Computed values

[optB88-vdW on rev-vdW-DF2 geometries] bare Co(0001) surface, ordered monolayer of the carboxylic acid C3H6O2 (R-COOH → RCOO* + ½ H2, R = ethyl), 3.81 × 10¹⁴ molecules/cm², 1 per cell (remark: not checked against measurements; uncertain by about 0.2 μB): spin moment of the ferromagnetic slab after coating minus that before = -0.1 μB per molecule